Computed values

crystal; space group; system; method; remark; total (electronic + ionic) dielectric constant
PdSeSr2; No. 166; -; GGA-PBEsol; doubtful; 18
BaCdSe4Ti; No. 125; using the BaZnTiSe4 cell parameters; r²SCAN; -; 8
BeZnCd2Se4; P-42m; -; r2SCAN+D4; -; 10
B2Ba2CaS2Se4; No. 2; -; r²SCAN; -; 12